Simulation summary

Compound, Space group, System, Functional, Remark, ΔE_sub [eV]
AlB2-type zirconium diboride, P6/mmm, "S substitutional on B (S_B), substituted fraction x = 1/16", vdW-DF-cx, doubtful: it includes the strain energy of another functional's geometry, 3.70
HfNb2Mo3N6, P312, "Ta substituting for Nb (site 2 of 2), 1 in 6", optB88-vdW, doubtful: it includes the strain energy of another functional's geometry, -0.06
hexagonal titanium nickel gallium nitride (Ti4NiGaN2), P-6m2, "Cd substitutional on Ga (Cd_Ga), substituted fraction x = 1/4", PET-OMat-S (machine-learned potential), -, 1.18
tetragonal intermetallic HfRh4Zn2Al, P4/mmm, "In substitutional on Al (In_Al), substituted fraction x = 1/4", r2SCAN+D3(BJ), -, 1.38
orthorhombic intermetallic Ca2RuIrSn4, Amm2, "Cu substitutional on Ir (Cu_Ir), substituted fraction x = 1/4", HSE06, -, 1.07
AgAlTe2, I-42d, "V substituting for Al, 1 in 8", r2SCAN, -, 0.77
indium antimonide-IV, Cmcm, "Sn substitutional on Sb (Sn_Sb) (6-fold site), substituted fraction x = 1/12", mBEEF, doubtful: it includes the strain energy of another functional's geometry, 0.27
trigonal magnesium aluminum selenide (Mg2Al2Se5), P-3m1, "Zn substitutional on Al (Zn_Al), substituted fraction x = 1/8", MACE-MPA-0+D3(BJ) (machine-learned potential), -, 0.83
BaSi4O9, P-6c2, "Pt substituting for Si (6-fold site), 1 in 8", PBEsol, -, 7.22
tetragonal Ge2Si5Sn, I-42m, "Sb substitutional on Si (Sb_Si) (next to 4 Si), substituted fraction x = 1/25", optB88-vdW, -, 1.30
hexagonal intermetallic Nb2Cu3Al, P6_3/mmc, "Hf substitutional on Nb (Hf_Nb), substituted fraction x = 1/12", r2SCAN, -, -0.40
Nb4InGaB2, P-6m2, "Hg substituting for Ga, 1 in 4", HSE06, -, 1.13
Al6Ge5, R-3c, "Cd substituting for Ge (6-fold site), 1 in 20", HSE06, doubtful: it includes the strain energy of another functional's geometry, 1.64
Sr2AlNbO6, Fm-3m, "Pd substituting for Nb, 1 in 4", r2SCAN, -, 10.73
InAlSe2, Cc, "As substituting for Se (site 2 of 2), 1 in 16", LDA, doubtful: it includes the strain energy of another functional's geometry, 1.41
monoclinic Hf2SSe5Sn, Cm, "Sb substitutional on Se (Sb_Se) (site 3 of 3), substituted fraction x = 1/30", HSE06+D3(BJ), doubtful: it includes the strain energy of another functional's geometry, 2.77
cubic intermetallic Mg2LaAg, F-43m, "Sr substitutional on La (Sr_La), substituted fraction x = 1/8", r2SCAN+D3(BJ), -, 0.80
monoclinic tungsten indium oxide (WInO4), P2_1/c, "N substitutional on O (N_O) (2-fold site), substituted fraction x = 1/16", r2SCAN+D3(BJ)-ATM, doubtful: it includes the strain energy of another functional's geometry, 2.38
monoclinic AuCuSe3Te, P2_1/m, "Po substitutional on Te (Po_Te), substituted fraction x = 1/8", PBEsol, -, 0.27
rhombohedral intermetallic Ca3MgPd8, R3m, "Hf substitutional on Ca (Hf_Ca) (next to 3 Ca, 1 Mg and 12 Pd), substituted fraction x = 1/12", MACE-MPA-0 (machine-learned potential), -, 0.61
tetragonal LaMnNSi, P4/nmm, "Fe substitutional on Mn (Fe_Mn), substituted fraction x = 1/8", PBEsol, -, -0.30
2H-barium nickelate, -, "As substitutional on Ni (As_Ni), substituted fraction x = 1/6", WC, doubtful: it includes the strain energy of another functional's geometry, -0.47
Rh3Cu, I4/mmm, "Ni substituting for Cu, 1 in 8", MACE-MPA-0 (machine-learned potential), -, -0.04
tetragonal NaO2Rb5Te, P4/mmm, "As substitutional on Te (As_Te), substituted fraction x = 1/4", HSE06, -, 2.77